Calculated properties

Ba2RhAu (R3m) by HSE06 hybrid DFT (remark: doubtful: it includes the strain energy of another functional's geometry) → formation energy from the elements -0.43 eV/atom